Crystal  Symmetry  System  Method  Remark  Isotropic ¹³C hyperfine coupling a [MHz]  Axial ¹³C hyperfine coupling b (A∥ = a + 2b) [MHz]  Net spin on the atom (in its Voronoi cell) [electrons]
4H-carborundum  No. 186  Co_i defect, 4H polytype, charge 0, spin 1/2, about Cs symmetry, nucleus: C with 4 Si at 1.81 to 1.95 Å and 1 Co at 1.98 Å, 1.98 Å from the atom with the most spin  PBEsol on HSE06 geometries  this charge is never the stable one  -1.53  3.77  0.035